a bilayer of GaSe-type GaInSe2 (Se-In-Ga-Se from the bottom) on ZrSe2 with its upper layer shifted 5/6 of the cell's long diagonal from AbC CaaC stacking, sites lettered from the bottom, anions in capitals, strained to a common lattice, AbC AbbA is at 1/3
functional: r2SCAN+rVV10
remark: not checked against measurements
energy relative to AbC AbbA stacking: 49.17 meV per unit cell
distance from the top atomic plane of the lower layer to the bottom atomic plane of the upper layer: 3.503 Å
electrostatic potential difference (vacuum above minus vacuum below): 343.9 mV

bilayer of GaSe-type Ga2SSe (Se-Ga-Ga-S from the bottom) on ZrS2 in AbC CaaC stacking, stacking listed bottom to top, anions in uppercase, layers strained to a common in-plane lattice constant
functional: rev-vdW-DF2
remark: not checked against measurements; sensitive to the choice of valence shells
energy relative to AbC AbbA stacking: 71.53 meV per unit cell
distance from the top atomic plane of the lower layer to the bottom atomic plane of the upper layer: 3.613 Å